## VW12Pb (I4/mmm)
r²SCAN results
surface energy weighted by Wulff facet area fractions: 0.62 J/m2
area fraction of the dominant facet family in the Wulff shape: 86 %
flatness of the Wulff polyhedron: 11.93
crystal elongation from the Wulff construction: 1
sphericity of the Wulff shape: 0.40

## TlVTeO6 (P-31c)
r²SCAN results
surface energy weighted by Wulff facet area fractions: 0.27 J/m2
area fraction of the dominant facet family in the Wulff shape: 52 %
flatness of the Wulff polyhedron: 2.76
crystal elongation from the Wulff construction: 1
sphericity of the Wulff shape: 0.79
energy of formation for a particle 5 nanometres in size: -1.514 eV/atom

## CsSc16Te20 (P-6m2)
r2SCAN+rVV10 results
surface energy weighted by Wulff facet area fractions: 0.29 J/m2
area fraction of the dominant facet family in the Wulff shape: 69 %
flatness of the Wulff polyhedron: 4.04
crystal elongation from the Wulff construction: 1
energy of formation for a particle 5 nanometres in size: -1.294 eV/atom

## ThPt3 (Pm-3m)
r²SCAN results
surface energy weighted by Wulff facet area fractions: 1.31 J/m2
area fraction of the dominant facet family in the Wulff shape: 78 %
flatness of the Wulff polyhedron: 1
crystal elongation from the Wulff construction: 1
sphericity of the Wulff shape: 0.91
energy of formation for a particle 5 nanometres in size: -0.920 eV/atom

## Ac6TaO12 (R-3)
r²SCAN results
surface energy weighted by Wulff facet area fractions: 0.60 J/m2
area fraction of the dominant facet family in the Wulff shape: 80 %
flatness of the Wulff polyhedron: 1
crystal elongation from the Wulff construction: 1.15
sphericity of the Wulff shape: 0.84
energy of formation for a particle 5 nanometres in size: -3.366 eV/atom

## Tl2NbV5O16 (P21/m)
r²SCAN results
surface energy weighted by Wulff facet area fractions: 0.22 J/m2
area fraction of the dominant facet family in the Wulff shape: 57 %
flatness of the Wulff polyhedron: 3.16
crystal elongation from the Wulff construction: 1.11
sphericity of the Wulff shape: 0.71
energy of formation for a particle 5 nanometres in size: -2.351 eV/atom

## Cs2HgSe2 (Pbam)
r2SCAN+rVV10 results
surface energy weighted by Wulff facet area fractions: 0.24 J/m2
area fraction of the dominant facet family in the Wulff shape: 40 %
flatness of the Wulff polyhedron: 1.01
crystal elongation from the Wulff construction: 1.12
sphericity of the Wulff shape: 0.90
energy of formation for a particle 5 nanometres in size: -0.966 eV/atom

## Y3N2F2 (R-3m)
r2SCAN+rVV10 results
surface energy weighted by Wulff facet area fractions: 0.74 J/m2
area fraction of the dominant facet family in the Wulff shape: 60 %
flatness of the Wulff polyhedron: 3.4
crystal elongation from the Wulff construction: 1
sphericity of the Wulff shape: 0.69
energy of formation for a particle 5 nanometres in size: -2.766 eV/atom

## Hf9Hg5C8 (C2/m), face: (1 1 -11)
r²SCAN results
surface energy weighted by Wulff facet area fractions: 0.60 J/m2
area fraction of the dominant facet family in the Wulff shape: 79 %
flatness of the Wulff polyhedron: 6.81
crystal elongation from the Wulff construction: 1.2
sphericity of the Wulff shape: 0.50
energy of formation for a particle 5 nanometres in size: -0.676 eV/atom

## La5RhTe4 (P4/nmm)
r2SCAN+rVV10 results
surface energy weighted by Wulff facet area fractions: 0.50 J/m2
area fraction of the dominant facet family in the Wulff shape: 44 %
flatness of the Wulff polyhedron: 1.62
crystal elongation from the Wulff construction: 1
sphericity of the Wulff shape: 0.79
energy of formation for a particle 5 nanometres in size: -1.435 eV/atom

## RbLi5Nb6O12 (P-3)
r²SCAN results
surface energy weighted by Wulff facet area fractions: 0.71 J/m2
area fraction of the dominant facet family in the Wulff shape: 69 %
flatness of the Wulff polyhedron: 4.1
crystal elongation from the Wulff construction: 1
sphericity of the Wulff shape: 0.64
energy of formation for a particle 5 nanometres in size: -2.400 eV/atom

## Ir2Cd3 (P4132)
r²SCAN results
remark: with most of the surface rearranged
surface energy weighted by Wulff facet area fractions: 1.04 J/m2
flatness of the Wulff polyhedron: 1
crystal elongation from the Wulff construction: 1
sphericity of the Wulff shape: 0.97
energy of formation for a particle 5 nanometres in size: 0.192 eV/atom

## K2Li3Ba2Al3As6 (P-4m2)
r2SCAN+rVV10 results
surface energy weighted by Wulff facet area fractions: 0.42 J/m2
area fraction of the dominant facet family in the Wulff shape: 64 %
flatness of the Wulff polyhedron: 3.81
crystal elongation from the Wulff construction: 1

## Mn2FeNi4Cd4 (P4/mmm)
r²SCAN results
surface energy weighted by Wulff facet area fractions: 0.93 J/m2
area fraction of the dominant facet family in the Wulff shape: 53 %
flatness of the Wulff polyhedron: 1
sphericity of the Wulff shape: 0.91
energy of formation for a particle 5 nanometres in size: 0.245 eV/atom

## BiGaO3 (I4/m)
r²SCAN results
surface energy weighted by Wulff facet area fractions: 0.62 J/m2
area fraction of the dominant facet family in the Wulff shape: 52 %
flatness of the Wulff polyhedron: 1
crystal elongation from the Wulff construction: 1.24
sphericity of the Wulff shape: 0.90
energy of formation for a particle 5 nanometres in size: -1.593 eV/atom

## trigonal GeSb4Te7
vdW-DF-cx results
surface energy weighted by Wulff facet area fractions: 0.35 J/m2
area fraction of the dominant facet family in the Wulff shape: 46 %
flatness of the Wulff polyhedron: 2.17
crystal elongation from the Wulff construction: 1
sphericity of the Wulff shape: 0.83
energy of formation for a particle 5 nanometres in size: -0.019 eV/atom

## Sc3O (P-3m1)
r²SCAN results
surface energy weighted by Wulff facet area fractions: 0.82 J/m2
area fraction of the dominant facet family in the Wulff shape: 48 %
flatness of the Wulff polyhedron: 2.14
crystal elongation from the Wulff construction: 1
sphericity of the Wulff shape: 0.83
energy of formation for a particle 5 nanometres in size: -1.386 eV/atom

## Bi2TeS2 (Pnma)
r2SCAN+D4 results
surface energy weighted by Wulff facet area fractions: 0.33 J/m2
area fraction of the dominant facet family in the Wulff shape: 39 %
flatness of the Wulff polyhedron: 1.52
crystal elongation from the Wulff construction: 1.02
sphericity of the Wulff shape: 0.89
energy of formation for a particle 5 nanometres in size: -0.267 eV/atom

## PbY7N7 (P4/mmm)
r²SCAN results
surface energy weighted by Wulff facet area fractions: 0.56 J/m2
area fraction of the dominant facet family in the Wulff shape: 64 %
flatness of the Wulff polyhedron: 3.74
crystal elongation from the Wulff construction: 1
sphericity of the Wulff shape: 0.66
energy of formation for a particle 5 nanometres in size: -1.658 eV/atom

## MgIn2Te4 (I-4)
PBEsol results
surface energy weighted by Wulff facet area fractions: 0.40 J/m2
area fraction of the dominant facet family in the Wulff shape: 40 %
flatness of the Wulff polyhedron: 1
crystal elongation from the Wulff construction: 1.08
sphericity of the Wulff shape: 0.95
energy of formation for a particle 5 nanometres in size: -0.326 eV/atom

## CaCoSi (P4/nmm)
r²SCAN results
surface energy weighted by Wulff facet area fractions: 0.84 J/m2
area fraction of the dominant facet family in the Wulff shape: 52 %
flatness of the Wulff polyhedron: 2.57
crystal elongation from the Wulff construction: 1
sphericity of the Wulff shape: 0.79
energy of formation for a particle 5 nanometres in size: -0.331 eV/atom

## CuInSe2 (P4/m)
r2SCAN+rVV10 results
surface energy weighted by Wulff facet area fractions: 0.35 J/m2
area fraction of the dominant facet family in the Wulff shape: 44 %
flatness of the Wulff polyhedron: 1
crystal elongation from the Wulff construction: 1.65
sphericity of the Wulff shape: 0.88
energy of formation for a particle 5 nanometres in size: -0.356 eV/atom

## BaCa6Bi2SiO6 (Cmcm)
r²SCAN results
surface energy weighted by Wulff facet area fractions: 0.59 J/m2
area fraction of the dominant facet family in the Wulff shape: 54 %
flatness of the Wulff polyhedron: 2.67
crystal elongation from the Wulff construction: 1.08
sphericity of the Wulff shape: 0.78
energy of formation for a particle 5 nanometres in size: -2.485 eV/atom

## KLi2VSi4O12 (C2)
r²SCAN results
surface energy weighted by Wulff facet area fractions: 0.53 J/m2
area fraction of the dominant facet family in the Wulff shape: 68 %

## Y7Th2C3N3F6 (P3m1), face: (0 1 5)
r²SCAN results
surface energy weighted by Wulff facet area fractions: 0.62 J/m2
area fraction of the dominant facet family in the Wulff shape: 60 %
flatness of the Wulff polyhedron: 3.35
crystal elongation from the Wulff construction: 1
sphericity of the Wulff shape: 0.68
energy of formation for a particle 5 nanometres in size: -2.324 eV/atom

## HgSn13Se26 (P-1)
r2SCAN+rVV10 results
surface energy weighted by Wulff facet area fractions: 0.26 J/m2
area fraction of the dominant facet family in the Wulff shape: 54 %
flatness of the Wulff polyhedron: 2.93
crystal elongation from the Wulff construction: 1.06
sphericity of the Wulff shape: 0.75
energy of formation for a particle 5 nanometres in size: -0.340 eV/atom

## ZnSb2O4 (P42/mbc)
r²SCAN results
surface energy weighted by Wulff facet area fractions: 0.33 J/m2
area fraction of the dominant facet family in the Wulff shape: 61 %
flatness of the Wulff polyhedron: 1
crystal elongation from the Wulff construction: 2.14
sphericity of the Wulff shape: 0.82
energy of formation for a particle 5 nanometres in size: -1.433 eV/atom

## Rb5Ag42 (Cmmm)
r2SCAN+rVV10 results
surface energy weighted by Wulff facet area fractions: 0.25 J/m2
area fraction of the dominant facet family in the Wulff shape: 77 %
flatness of the Wulff polyhedron: 6.42
crystal elongation from the Wulff construction: 1.03
sphericity of the Wulff shape: 0.54
energy of formation for a particle 5 nanometres in size: 0.122 eV/atom

## Mg (Pm-3n)
r2SCAN+rVV10 results
surface energy weighted by Wulff facet area fractions: 0.77 J/m2
flatness of the Wulff polyhedron: 1
crystal elongation from the Wulff construction: 1
sphericity of the Wulff shape: 0.98
energy of formation for a particle 5 nanometres in size: 0.186 eV/atom
lab value: Mg (P63/mmc): mean surface energy = 0.79 J/m²

## CaLaAsTe (P4/mmm), face: (0 0 1)
r2SCAN+rVV10 results
surface energy weighted by Wulff facet area fractions: 0.57 J/m2
area fraction of the dominant facet family in the Wulff shape: 64 %
flatness of the Wulff polyhedron: 1.14
crystal elongation from the Wulff construction: 1
sphericity of the Wulff shape: 0.80
energy of formation for a particle 5 nanometres in size: -1.638 eV/atom

## LaV3O9 (P21/m)
r²SCAN results
surface energy weighted by Wulff facet area fractions: 0.48 J/m2
area fraction of the dominant facet family in the Wulff shape: 32 %
flatness of the Wulff polyhedron: 1.4
crystal elongation from the Wulff construction: 1.03
sphericity of the Wulff shape: 0.89
energy of formation for a particle 5 nanometres in size: -2.782 eV/atom

## bismuthinite (Bi2S3) (Pnma)
r2SCAN+D4 results
surface energy weighted by Wulff facet area fractions: 0.36 J/m2
area fraction of the dominant facet family in the Wulff shape: 33 %
flatness of the Wulff polyhedron: 1.26
crystal elongation from the Wulff construction: 1.41
sphericity of the Wulff shape: 0.87
energy of formation for a particle 5 nanometres in size: -0.374 eV/atom